Crystal	Case	Functional	Remark	Result
corundum (aluminum(III) oxide)	nickel interstitial, net spin 1 μB at charge +1 and 0 μB at charge 0	HISS + one-dimensional multiphonon theory with HSE06 coupling	one vibration describes it poorly; near or past the s-wave limit, so it only shows fast capture; such values missed their lab check badly, and real capture can be far faster	direct MPE electron capture cross section at 300 K (initial charge +1) 3.2e-12 cm²
amorphous gallium zinc oxide with an atomic Ga:Zn ratio of 5:1	Ga atom (bonded to 4 O; 3.26 Å from the defect) at an O vacancy (charge 0; the missing O was bonded to 3 Ga; nearest metals Ga at 1.4 Å, Ga at 1.6 Å, Ga at 2.6 Å, Ga at 3.3 Å and Ga at 3.3 Å)	HSE06 on r2SCAN geometries	such values missed their lab check; a learned potential made the glass; includes a lasting rearrangement of the glass	C_Q(⁷¹Ga) 26.0 MHz
aluminium nitride	substitutional zinc on the aluminum site paired with substitutional zirconium on the aluminum site, charge -1, spin 1/2, about Cs symmetry, nucleus: Zn with 4 N at 1.99 to 2.06 Å, part of the defect, 2.87 Å from the atom with the most spin	PBEsol on HSE06 geometries	-	∫(ρ↑ − ρ↓) dV over the atom's Voronoi cell 0.022 electrons
interstitial Co atom in amorphous SiOC with 9% C and no H	Fermi level at mid-gap	HSE06 on r2SCAN geometries	not checked against measurements; the glass is a bond-switching model	most stable charge state 0.00 e
reaction Rh(MeCp)(chd)* + O* → Rh(cyclo[CH2CHCHCHCHCH])(MeCp)* + OH* on Rh(100)	chd: 1,3-cyclohexadiene	rev-vdW-DF2	-	d(C–H) at the transition state for the bond being cleaved 1.33 Å; H-O separation at the saddle point for the nascent bond 1.25 Å; magnitude of the imaginary frequency at the transition state in the rigid-slab approximation 1253 cm-1; Bader charge on the adsorbate in the transition state (net) -0.64 e; ZPVE correction to the forward barrier height -0.17 eV
amorphous gallium zinc oxide with an atomic Ga:Zn ratio of 2:1	O atom (neighbours Ga at 1.87 Å (which has 4 O), Ga at 1.89 Å (4 O), Ga at 1.95 Å (5 O)), defect-free, quenched sample 4, 1 eV broadening, energy scale calibrated to ZnO's measured peak	r2SCAN with half a core hole	not checked against measurements; a learned potential made the glass	O K-edge XAS peak cross-section (1st of 2 peaks) 1.19 Mb; σ_abs at O K-edge peak 2 of 2 1.20 Mb
W replacing Zn, plus added H, near the interface of an amorphous HfO₂ layer on amorphous InGaZn₄O₇	2.7 Å into the amorphous InGaZn4O7 from interface 1	TASK	one site in one model; the glass itself may hold the carrier; includes a wider rearrangement of the stack; an unsure charge correction; its depth differs with its charge; not checked against measurements	+5/+4 trap level above the valence band edge of amorphous InGaZn₄O₇ 1.83 eV; +4/+2 trap level above the valence band edge of amorphous InGaZn₄O₇ 1.93 eV
H_i near a-SiO₂ on β-Ga₂O₃(010)	1.6 Å into the amorphous SiO2 from interface 2, bonded to 1 O at charge +1, bonded to 1 Ga at charge -1	DFT-HSE06	one site in one model; its depth differs with its charge	total spin magnetisation in charge state -1 0.00 μB; shortest bond length of the H atom, to Ga, charge state -1 1.535 Å; IAO charge on the hydrogen atom (q = -1) -0.12 e